Calculated properties

Q: What does DFT-r2SCAN give for Nb2Ta (space group P4/mmm, No. 123)?
A: The lattice constant a is 3.306 Å, the lattice constant c is 9.903 Å, the density is 11.26 g/cm³, the mean distance to the nearest neighbour is 2.858 Å and the mean distance from Nb to its 8 nearest neighbours is 2.860 Å.